Compound  Case  Method  Result
substitutional Hf at a site 2.1 Å below the Cu(111) surface  -  rev-vdW-DF2  signed vertical distance of Hf above the clean slab's top atoms -1.86 Å; shift of Hf from its lattice site 0.20 Å; minimum Hf–Cu interatomic distance 2.60 Å; Hf Bader charge 1.38 e; largest host-lattice atomic displacement u_max 0.27 Å
substitutional Hf at a lattice site 2.2 Å below the stepped Ir(211) surface  -  rev-vdW-DF2  signed vertical distance of Hf above the clean slab's top atoms -2.17 Å; shift of Hf from its lattice site 0.08 Å; minimum Hf–Ir interatomic distance 2.63 Å; Hf Bader charge 1.65 e; largest host-lattice atomic displacement u_max 0.07 Å
substitutional Hf at a lattice site 2.3 Å below the stepped Mo(321) surface  -  rev-vdW-DF2  signed vertical distance of Hf above the clean slab's top atoms -2.31 Å; shift of Hf from its lattice site 0.02 Å; minimum Hf–Mo interatomic distance 2.68 Å; Hf Bader charge 1.06 e; largest host-lattice atomic displacement u_max 0.21 Å
Hf in place of one Al atom 2.2 Å below the Al/Ir-terminated IrAl(110) surface  -  rev-vdW-DF2  signed vertical distance of Hf above the clean slab's top atoms -2.14 Å; shift of Hf from its lattice site 0.11 Å; minimum Hf–Ir interatomic distance 2.59 Å; minimum Hf–Al interatomic distance 2.97 Å; Hf Bader charge 1.62 e; largest host-lattice atomic displacement u_max 0.19 Å
Hf_Al defect 2.1 Å beneath the Al/Ni-terminated (110) surface of NiAl  -  rev-vdW-DF2  signed vertical distance of Hf above the clean slab's top atoms -2.01 Å; shift of Hf from its lattice site 0.11 Å; minimum Hf–Ni interatomic distance 2.49 Å; minimum Hf–Al interatomic distance 2.92 Å; Hf Bader charge 1.29 e; largest host-lattice atomic displacement u_max 0.18 Å
one hafnium atom incorporated on the silicon sublattice in the outermost plane of the silicon-terminated (011) face of IrSi  axes chosen so that b < a < c  rev-vdW-DF2  signed vertical distance of Hf above the clean slab's top atoms 0.51 Å; shift of Hf from its lattice site 0.53 Å; minimum Hf–Ir interatomic distance 2.60 Å; minimum Hf–Si interatomic distance 2.87 Å; Hf Bader charge 1.42 e; largest host-lattice atomic displacement u_max 0.25 Å
substitutional Hf at a lattice site 4.0 Å below the ferromagnetic Co(0001) surface  -  rev-vdW-DF2  signed vertical distance of Hf above the clean slab's top atoms -3.91 Å; shift of Hf from its lattice site 0.05 Å; minimum Hf–Co interatomic distance 2.54 Å; Hf Bader charge 1.26 e; change in the slab's magnetic moment -4.3 μB; largest host-lattice atomic displacement u_max 0.17 Å
substitutional Hf at a site 2.3 Å below the Pd(111) surface  -  rev-vdW-DF2  signed vertical distance of Hf above the clean slab's top atoms -2.15 Å; shift of Hf from its lattice site 0.11 Å; minimum Hf–Pd interatomic distance 2.73 Å; Hf Bader charge 1.73 e; largest host-lattice atomic displacement u_max 0.06 Å